Simulation summary

Formula  Symmetry  System  Functional  Remark  Result
Hf2NiGa3  Cm  -  the bands' velocities (r2SCAN, with PBEsol's spin-orbit correction)  -  bare plasma frequency from the r2SCAN functional, after any correction for spin-orbit effects 3.47 eV
Ge<sub>2</sub>O<sub>7</sub>Sr<sub>3</sub>  P2<sub>1</sub>/c  -  r2SCAN+rVV10  -  net spin moment 0.00 μ_B/atom
BaSb<sub>2</sub>Zn  I4/mmm  (105) slab  DFT (r2SCAN)  -  γ<sub>surf</sub> 0.43 J/m2
InPtSr  Pnma  -  DFT (r2SCAN)  -  heat of formation -0.89 eV atom⁻¹
Ba<sub>3</sub>Nb<sub>2</sub>S<sub>7</sub>  I4/mmm  -  G₀W₀@r2SCAN  -  G0W0 band narrowing at the Fermi level (r2SCAN starting point) 1 %; occupied bandwidth from G₀W₀ on top of r²SCAN 6.59 eV; Fermi-level renormalisation factor Z from single-shot GW on r²SCAN 0.64
Li<sub>2</sub>MnO<sub>8</sub>Ti<sub>3</sub>  P31c  -  r2SCAN+U  the magnetic order is undecided  largest atom-resolved magnetic moment 4.19 μB; J<sub>s</sub> 0.39 T; energy change from FM to the most stable non-FM ordering 0.0 meV per magnetic atom
Ag<sub>2</sub>SSe<sub>2</sub>Sn  Cmc2<sub>1</sub>  -  hybrid DFT (HSE06)  -  theoretical smallest direct gap 0.88 eV
BaCaCoN<sub>2</sub>  C2/m  temperature: 300, mass of: Ba, mass: 87.6  Boltzmann equation in r2SCAN, with Ba's mass set to 87.6  without scattering by spins  κ<sub>l</sub>,b (300 K, BTE, r2SCAN, mass substitution on one element) 5.51 W/(m·K); phonon thermal conductivity in the c direction at room temperature from the BTE with r2SCAN force constants and one element assigned a different mass 4.96 W/(m·K)
double perovskite La<sub>2</sub>MgO<sub>6</sub>Sn  -  -  DFT (r2SCAN)  -  mean sound velocity (Debye average) 3.81 km/s; highest acoustic velocity v<sub>max</sub> over all propagation directions 6.43 km/s; lowest elastic wave velocity along any direction 3.18 km/s; Z<sub>ac</sub> (polycrystalline) 40.7 MRayl; minimum lattice thermal conductivity at room temperature (Cahill model) 1.11 W/(m·K)
MnTe<sub>2</sub>Zr<sub>6</sub>  P-62m  -  r2SCAN+DMFT at 600 K with no U on the anions and a fixed double counting, paramagnetic, from the conductivity under 0.5 eV  -  plasma energy from the DMFT conductivity integrated up to 0.5 eV 3.90 eV
Ge<sub>2</sub>Ru  C2/m  (111) slab  DFT (r2SCAN)  -  γ<sub>surf</sub> 1.35 J/m2
AgInTe<sub>4</sub>Zn<sub>2</sub>  I-42m  -  hybrid DFT (HSE06)  -  theoretical smallest direct gap 1.52 eV